Calculated properties

Crystal; Case; Theory; Remark; Result
gaseous CoHF2⁺; quartet, rearranged, cation of: difluorohydridocobalt; ωB97X-D3(BJ); -; "lowest Hirshfeld spin population on a single F atom 0.02; maximum Hirshfeld atomic spin population for F 0.21"
gaseous MoSF4⁺; doublet, rearranged, cation of: tetrafluorosulfidomolybdenum; ωB97X-D3(BJ); -; "lowest Hirshfeld spin population on a single F atom 0.02; maximum Hirshfeld atomic spin population for F 0.12"
gaseous WHF2⁻; triplet, anion of: difluorohydridotungsten; ωB97X-D3(BJ); a ground state's spin is unsure; "lowest Hirshfeld spin population on a single F atom 0.04; maximum Hirshfeld atomic spin population for F 0.07"
gaseous Si(SiH3)F3⁻; doublet, anion of: trifluoro(silyl)silane; ωB97X-D3(BJ); the ion is at best metastable; "lowest Hirshfeld spin population on a single F atom 0.02; maximum Hirshfeld atomic spin population for F 0.07"
gaseous AsOF3⁻; doublet, anion of: trifluorooxoarsenic; ωB97X-D3(BJ); -; "lowest Hirshfeld spin population on a single F atom 0.04; maximum Hirshfeld atomic spin population for F 0.17"
gaseous [(CuF)2]⁻; doublet, anion of: copper monofluoride dimer; ωB97X-D3(BJ); -; "lowest Hirshfeld spin population on a single F atom 0.00; maximum Hirshfeld atomic spin population for F 0.05"
gaseous MoF3Cl3⁺; doublet, cation of: trichlorotrifluoromolybdenum; ωB97X-D3(BJ); -; "lowest Hirshfeld spin population on a single F atom -0.01; maximum Hirshfeld atomic spin population for F 0.00; lowest Hirshfeld spin population on a single Cl atom 0.00; maximum Hirshfeld atomic spin population for Cl 0.59"
gaseous ReOF3⁻; doublet, anion of: trifluorooxorhenium; ωB97X-D3(BJ); -; "lowest Hirshfeld spin population on a single F atom 0.00; maximum Hirshfeld atomic spin population for F 0.08"
gaseous c-C4H3F5⁺; doublet, cation of: 1,1,2,2,3-pentafluorocyclobutane; ωB97X-D3(BJ); -; "lowest Hirshfeld spin population on a single F atom 0.01; maximum Hirshfeld atomic spin population for F 0.08; lowest Hirshfeld spin population on one C atom that bears no H 0.25; highest Hirshfeld spin population on one C atom that bears no H 0.27; Hirshfeld spin population on the CH2 group 0.07; Hirshfeld spin population on the CH group 0.08"
gaseous GeHF3⁻; doublet, anion of: trifluorogermane; ωB97X-D3(BJ); -; "lowest Hirshfeld spin population on a single F atom 0.03; maximum Hirshfeld atomic spin population for F 0.12"
gaseous SeOF4⁺; doublet, cation of: tetrafluorooxoselenium; ωB97X-D3(BJ); -; "lowest Hirshfeld spin population on a single F atom 0.00; maximum Hirshfeld atomic spin population for F 0.04"
gaseous Ta(NEt)F3⁻; doublet, anion of: (ethylimido)trifluorotantalum; ωB97X-D3(BJ); -; "lowest Hirshfeld spin population on a single F atom 0.03; maximum Hirshfeld atomic spin population for F 0.04"
gaseous Mo(iPr)F5⁻; doublet, anion of: pentafluoro(isopropyl)molybdenum; ωB97X-D3(BJ); -; "lowest Hirshfeld spin population on a single F atom -0.01; maximum Hirshfeld atomic spin population for F 0.06"
gaseous 1,3,5-C6H3F3⁺; doublet, cation of: 1,3,5-trifluorobenzene; ωB97X-D3(BJ); -; "lowest Hirshfeld spin population on a single F atom 0.01; maximum Hirshfeld atomic spin population for F 0.08; lowest Hirshfeld spin population on one C atom that bears no H 0.03; highest Hirshfeld spin population on one C atom that bears no H 0.22; lowest spin population on any one CH group from Hirshfeld analysis 0.07; max. Hirshfeld spin population per CH group 0.45"
gaseous Si(SiMe3)F3⁻; doublet, anion of: trifluoro(trimethylsilyl)silane; ωB97X-D3(BJ); the ion is at best metastable; "lowest Hirshfeld spin population on a single F atom 0.02; maximum Hirshfeld atomic spin population for F 0.08"